Computed values

* Si(100)-(2×1) passivated with one H per dimer atom (two per dimer), etch step (*Si)SiF3 + H2O(g) → *SiH + SiF3(OH)(g) (H2O breaking the last Si-Si back bond; once the site has reacted with 2 HF), 1.18 nm² cell: rev-vdW-DF2//r2SCAN+rVV10 (remark: not checked against measurements) pre-reaction adsorption energy, negative for a bound state -0.22 eV, reaction energy from the separated reactants to the separated products -1.03 eV, reaction energy before product desorption, relative to the separated reactants -1.36 eV, E_des(product) 0.32 eV
* amorphous HfO2 (6.7 F nm⁻²), ligand transfer F* + SOCl2 → Cl* + SOFCl, which hands Cl to a top Hf atom (originally bonded to 5 F and 1 O), 1.19 nm² cell: RPBE//r2SCAN+rVV10 (remark: not checked against measurements; one patch of a glass that a learned potential made; the surface is metastable, as it has a lower form) pre-reaction adsorption energy, negative for a bound state 0.24 eV, reaction energy from the separated reactants to the separated products 0.31 eV, reaction energy before product desorption, relative to the separated reactants 0.74 eV, E_des(product) -0.42 eV
* clean Ge(001)-(2×1) surface with Si as the topmost atomic layer, reaction SiHCl3(g) → SiHCl2* + Cl* (dissociative adsorption; the two halves go to facing atoms of two dimer rows) at whichever two nearby dimer atoms give the lowest path (bare Si and bare Si), 2.56 nm² cell: r2SCAN+rVV10 (remark: not checked against measurements) adsorption energy prior to reaction, negative for binding -0.48 eV, reaction energy with the separated reactants as the zero of energy, to the product -1.86 eV, reaction energy ΔE, separated reactants → product, at the most favorable site found -2.45 eV
* SiO2 (amorphous, OH surface density 4.1/nm²), etch step (*O)3SiF + CH3F(g) → (*O)2SiF2 + *OCH3 (CH3F breaking the Si-O back bond), at the Si that starts bonded to F at 1.58, O at 1.60, O at 1.61 and O at 1.63 Å, whose 1.63 Å bond breaks, 1.45 nm² cell: HSE06-D3(BJ)//r2SCAN+rVV10 with a CCSD(T) cluster correction (remark: not checked against measurements; one patch of a glass that a learned potential made; one site of one small amorphous model; the reference surface relaxed to a lower form; the surface is metastable, as it has a lower form) pre-reaction adsorption energy (negative = favorable) -0.37 eV, product energy minus the sum of the isolated reactant energies -1.46 eV
* otherwise hydrogen-covered (000-1) face of 4H-SiC with bilayer steps, reaction SiH4(g) → SiH3* + H* (dissociative adsorption; SiH3 goes to the Si atom and H to the C atom) at an atom of a step's edge and the lower terrace's nearest (bare Si and bare C), 2.62 nm² cell: r2SCAN+rVV10 (remark: not checked against measurements) adsorption energy prior to reaction, negative for binding -0.24 eV, reaction energy with the separated reactants as the zero of energy, to the product -3.38 eV
* amorphous Si3N4 with 4.3 NH2 and 4.3 NH per nm², etch step (*N)2SiF2 + HF(g) → (*N)SiF3 + *NH (HF breaking the Si-N back bond; once the site has reacted with 1 HF), at the Si that starts bonded to F at 1.59, F at 1.61, N at 1.73 and N at 1.75 Å, whose 1.73 Å bond breaks, 1.16 nm² cell: rev-vdW-DF2//r2SCAN+rVV10 (remark: not checked against measurements; one patch of a glass that a learned potential made; one site of one small amorphous model; the surface is metastable, as it has a lower form) pre-reaction adsorption energy (negative = favorable) -0.43 eV
* InP(100)-(2×2), ending in P dimers with one H each, etch step *PH + HBr(g) → Br (on 2 In) + *PH-H (HBr splitting its H-Br bond), 1.39 nm² cell: RPBE//r2SCAN+rVV10 (remark: not checked against measurements) pre-reaction adsorption energy, negative for a bound state -0.01 eV, reaction energy with the separated reactants as the zero of energy -0.88 eV
* amorphous InGaZnO4 with 6.9×10¹⁴ OH/cm², reaction O-Ta(NMe2)4* + H2O → O-Ta(NMe2)3(OH)* + HNMe2 (co-reactant's ligand exchange; following O-H* + Ta(NMe2)5 → O-Ta(NMe2)4* + HNMe2; the grafted Ta is bonded to two O of the surface), 1.16 nm² cell: HSE06-D3(BJ)//r2SCAN+rVV10 (remark: not checked against measurements; one patch of a glass that a learned potential made) adsorption energy prior to reaction, negative for binding -0.87 eV, reaction energy from separated reactants to separated products -0.67 eV, reaction energy ΔE, separated reactants → adsorbed products (before desorption) -0.92 eV, energy required to desorb the gaseous product 0.25 eV
* bare AlN(10-10), etch step CH2F2(g) → CH2 (on 1 N) + 2 F (each on 1 Al) (CH2F2 breaking its C-F bond), 0.93 nm² cell: r2SCAN+rVV10 (remark: not checked against measurements) pre-reaction adsorption energy (negative = favorable) -1.02 eV, product energy minus the sum of the isolated reactant energies -5.70 eV
* clean tetragonal SrTiO3(001) with SrO as the outermost layer, etch step CH3Cl(g) → CH3 (on 1 O and 1 Sr) + Cl (on 2 Sr) (CH3Cl breaking its C-Cl bond), 1.21 nm² cell: RPBE//r2SCAN+rVV10 (remark: not checked against measurements) pre-reaction adsorption energy, negative for a bound state 0.02 eV, reaction energy with the separated reactants as the zero of energy -1.41 eV
* clean Si0.75Ge0.25(001)-2×1, strained to the lattice of Si (−1.0%), reaction SiH2Cl2(g) → SiHCl2* + H* (dissociative adsorption) at the two atoms of one dimer (bare Ge and bare Ge), 2.36 nm² cell: r2SCAN+rVV10 (remark: not checked against measurements; one random arrangement of the alloy) adsorption energy prior to reaction, negative for binding -0.47 eV, reaction energy with the separated reactants as the zero of energy, to the product -1.80 eV
* Ge(110)-Cl surface, reaction SiCl2(g) + Cl* → SiCl3* (insertion in a surface bond) at a surface Ge atom, 1.36 nm² cell: RPBE//r2SCAN+rVV10 (remark: not checked against measurements; includes the strain of a crowded layer) adsorption energy prior to reaction, negative for binding 0.15 eV, reaction energy with the separated reactants as the zero of energy, to the product -0.63 eV
* N-adatom 2×2 surface of GaN(0001), covered with H, reaction SiH4(g) + H* → SiH3* + H2(g) (exchange with a surface group; the molecule's Si atom gives one of its own H atoms to the leaving group, and takes the surface's) at a surface N adatom, 1.05 nm² cell: rev-vdW-DF2//r2SCAN+rVV10 (remark: not checked against measurements) adsorption energy prior to reaction, negative for binding -0.21 eV, reaction energy from separated reactants to separated products -0.49 eV